Calculated properties

* diamond-cubic Ge (space group Fd-3m), W on Ge's site, at the measured lattice, charge -1, spin 1/2, about D2d symmetry, nucleus: Ge with 4 Ge at 2.45 Å, 6.18 Å from the atom with the most spin, mean of 8 alike: PBEsol on HSE06 geometries (remark: the isotropic part lacks core polarization) isotropic ⁷³Ge hyperfine constant 0.09 MHz, ⁷³Ge axial hyperfine parameter b (defined by A∥ = a + 2b) 0.05 MHz
* α-quartz GeO2 (space group P3121), N on O's site next to Y on Ge's site, charge +1, spin 1/2, about C1 symmetry, nucleus: Ge with 4 O at 1.70 to 1.84 Å, 2.73 Å from the atom with the most spin: PBEsol on HSE06 geometries (remark: a lower, rearranged state exists; the isotropic part lacks core polarization) isotropic ⁷³Ge hyperfine constant 5.83 MHz, ⁷³Ge axial hyperfine parameter b (defined by A∥ = a + 2b) -0.30 MHz